Computed values

r2SCAN+rVV10 run on CsBa2SnS4 (Cmcm) finished: V/N = 34 A^3/atom
HSE06 hybrid DFT run on ScAl2B28 (P1) finished: calculated Eg^SOC = 0.65 eV
r2SCAN meta-GGA run on Rb2TeSe2 (Imm2) finished: r2SCAN band gap before spin-orbit correction = 0.72 eV
r2SCAN meta-GGA run on Sr2PdZnN (P21/m) finished: V/N = 22 A^3/atom
r2SCAN meta-GGA run on MgNiIn4 (I4/mcm) finished: mean Bader effective charge QB of Mg = 1.53 e, mean Bader effective charge QB of Ni = -0.87 e, mean Bader effective charge QB of In = -0.17 e
r2SCAN meta-GGA run on MgZrTi3S8 (R-3m) finished: B/G = 1.48, P-wave velocity VP = 5.53 km/s, vt = 3.30 km/s, mean acoustic wave velocity = 3.65 km/s, Debye temperature = 399 K, theoretical minimum κL = 0.91 W/mK
r2SCAN meta-GGA run on CaZr4Ir5 (P4/mmm) finished: DOS at the Fermi level = 0.65 per eV per atom
r2SCAN+rVV10 run on NaTl2InBr4 (P2/m) finished: V/N = 33 A^3/atom
r2SCAN meta-GGA run on ScIr2Zn (P4/mmm) finished: n(Sc 3d) per atom summed over filled states = 1.9, occupied Sc 3d band center relative to the Fermi level = -2.48 eV, n(Ir 5d) per atom summed over filled states = 8.2, occupied Ir 5d band center relative to the Fermi level = -2.45 eV, n(Zn 3d) per atom summed over filled states = 10, occupied Zn 3d band center relative to the Fermi level = -6.93 eV
r2SCAN meta-GGA run on SrNiIr (Imma) finished: elastic stiffness constant C44 = 59.5 GPa, elastic stiffness constant C55 = 50.8 GPa, elastic stiffness constant C66 = 44.6 GPa
r2SCAN+rVV10 run on FeSe (P2/c) finished: hull distance = 27 meV per atom, cohesive energy Ec = 4.17 eV atom⁻¹, density = 5.32 g/cm³; vs experiment: FeSe (P4/nmm): cohesive energy 707 kJ/mol, or 3.66 eV per atom (heats of formation), density 6.7 g/cm³ (300 K)
r2SCAN+U run on Ba2Mn2TiSi2O9(PO4) (P-1) finished: effective mass of electrons at an angle of 4° to the crystallographic a axis = 2.4 m_0, me* at 5° from b = 3.1 m_0
r2SCAN meta-GGA run on Ni9IrGa2 (P4/mmm) finished: density of states at the Fermi level with spin-orbit coupling = 0.95 per eV per atom
r2SCAN+U+rVV10 run on CsBiCuBr6 (P1) finished: principal EFG component Vzz at the Cs site = 1.92 ×10²¹ V/m², asymmetry parameter η of the Cs EFG tensor = 0.65, absolute value of the nuclear quadrupole coupling constant of cesium = 0.159 MHz, frequency of the uppermost Cs NQR line = 0.033 MHz, principal EFG component Vzz at the Bi site = -12.8 ×10²¹ V/m², asymmetry parameter η of the Bi EFG tensor = 0.93
r2SCAN+rVV10 run on LiMgBr3 (C2/m) finished: enthalpy of formation = -1.7 eV atom⁻¹
r2SCAN meta-GGA run on La2IrPd (Amm2) finished: L* = 79, CIE 1976 a* coordinate = 0.00, b* value = 2, chroma in the CIE L*a*b* colour space = 2
r2SCAN meta-GGA run on ScNbRh6 (P-6m2) finished: V/N = 15 A^3/atom
r2SCAN meta-GGA run on Ca2RhH5 (I4mm) finished: B/G = 1.36, P-wave velocity VP = 5.60 km/s, vt = 3.41 km/s, mean acoustic wave velocity = 3.77 km/s, Debye temperature = 495 K, theoretical minimum κL = 1.3 W/mK
HSE06 hybrid DFT run on NiHf4S8 (C2/m) finished: largest sphere-integrated Ni moment magnitude = 0.96 μB
r2SCAN meta-GGA run on Mn2Co4AlGe (R-3m) finished: V/N = 11 A^3/atom
r2SCAN meta-GGA run on Ca2AgZn (P21/m) finished: mean Bader effective charge QB of Ca = 1.33 e, mean Bader effective charge QB of Ag = -1.52 e, mean Bader effective charge QB of Zn = -1.13 e
r2SCAN meta-GGA run on WRh2Cu (I4/mmm) finished: shear modulus = 114 GPa, Young's modulus of elasticity = 301 GPa, Poisson coefficient = 0.32, density = 13.8 g/cm³, bulk modulus −V(∂P/∂V) = 279 GPa, universal elastic anisotropy index = 0.93
r2SCAN meta-GGA run on Sc4MgPdAl2 (R-3m) finished: average QTAIM atomic volume of Sc = 12.9 Å^3, average QTAIM atomic volume of Mg = 8.2 Å^3, average QTAIM atomic volume of Pd = 28.7 Å^3, average QTAIM atomic volume of Al = 35.1 Å^3
HSE06 hybrid DFT run on Fe4NiPt3 (C2/m) finished: calculated Eg = 0.0 eV